Computed values

Crystal & Method & Remark & r(Mo–O) within the adsorbate [Å] \\
\hline
MoO(CH3)Cl3 adsorbed on Mo(321) & rev-vdW-DF2 & some starts fell apart, so it may be short-lived & 1.96 \\